- a-SiO2 (4.1 OH/nm²), band of the Si-O stretch of OH bonded to Si (mixed with the motion of the slab's own bonds; the lower in wavenumber of 2 such; 2 modes per cell) at the reacting site after the step O-H* + O-HfBr3* → (O)2HfBr2* + HBr (earlier: HfBr4 binds at O-H and loses Br as HBr), supercell cross-section 1.5 nm²: r²SCAN+rVV10 (remark: not checked against measurements; one small patch, and a learned potential made the glass; the product may have lower forms) infrared band strength per cell for out-of-plane polarisation 17 km/mol
- otherwise H-covered Si(110), band of the bend of SiH bonded to three Si (4 modes per cell) at the reacting site after the step SiH2Cl* → SiH* + HCl(g) (at two bonded surface atoms (Si-SiH2Cl and Si-H)), 1.3 nm² cell: PBEsol (remark: not checked against measurements; the product may have lower forms) infrared band strength per cell for out-of-plane polarisation 0.7 km/mol